WC run on C54 TiGe2(100), film thickness 6.3 Å finished: vacuum work function = 4.09 eV
GGA-PBE run on Mg2Zn [I4/mmm], (101) surface, 12.4 Å film finished: vacuum work function = 3.69 eV
r2SCAN meta-GGA run on NiFe(100) [C2/m, no. 12], film thickness 8.3 Å finished: vacuum work function = 4.86 eV
GGA-PBE run on MnPtSb, thin (110)-oriented layer, ~11 Å thick, outermost Mn replaced by Sc finished: vacuum work function = 3.99 eV